Heusler Cu2ZrAl in Fm-3m; DFT-r2SCAN; mean Bader atomic volume of copper 17.2 Å^3; mean Bader atomic volume of zirconium 13.8 Å^3; mean Bader atomic volume of aluminum 11.5 Å^3
NbVAs2 in Pnma; DFT-r2SCAN; nearest-neighbour bond length d(V–As) 2.45 angstrom; nearest-neighbour bond length d(Nb–As) 2.64 angstrom